DFT results

## ZrSe (zirconium selenide) [P63/mmc], lattice parameters set to ZrTe values
DFT (LDA) results
theoretical band gap: 0.00 eV

## ordered Sn0.2Ge0.8Te [Cm], under uniaxial strain of +1.2% in the [100] direction
DFT (LDA) results
theoretical band gap: 0.37 eV

## ZrTe2 (zirconium ditelluride) [P-3m1]
hybrid DFT (HSE06) results
theoretical band gap: 0.00 eV

## HgZn2Te3 (mercury zinc telluride) [P63mc]
HSE06@PBE results
theoretical band gap: 1.12 eV

## CdSe (cadmium selenide) [P63mc], lattice parameters set to CdS values
HSE06@PBE results
theoretical band gap: 1.78 eV
observed: unstrained CdSe (wurtzite, P63mc): band gap 1.73 eV (at Γ)

## Hf2CN [R-3m]
optB88-vdW results
theoretical band gap: 0.00 eV

## tsumoite (bismuth monotelluride), (0001) plane strained biaxially by +2.4%
LDA (VWN) results
theoretical band gap: 0.00 eV

## Ga5AlN6 [Cm]
DFT (LDA) results
theoretical band gap: 2.18 eV